Computed values

compound, case, functional, remark, transition level above valence band of 4H-SiC (+2/+1) [eV]
"C dangling bond (backed by three Si, a C adatom over a second-layer C) with added NH2 near the interface of SiO2 on the polar faces of 4H-SiC", 0.4 Å into a-SiO2 from interface 1 (a-SiO2 on Si-face (0001) 4H-SiC), HSE, one site in one model; a lower structure may be missing; the passivant also bonds to other atoms; the defect moves or rebonds away from this site; this method missed its lab check, 1.09